SiO2 (amorphous, surface OH: 4.1 nm⁻²), band of the antisymmetric C-H stretch of CH3 bonded to N (mixed with the antisymmetric C-H stretch of CH3 bonded to C; the higher in wavenumber of 2 such; 2 modes per cell) at the reacting site before the step (O)2Hf(NEtMe)2* + H2O → (O)2Hf(NEtMe)(OH)* + HNEtMe (earlier: Hf(NEtMe)4 binds at O-H and loses NEtMe as HNEtMe, then the grafted group loses NEtMe as HNEtMe to another O-H), lateral cell size 1.5 nm² by rev-vdW-DF2 (remark: one small patch, and a learned potential made the glass) => mean length of the stretching bonds 1.101 Å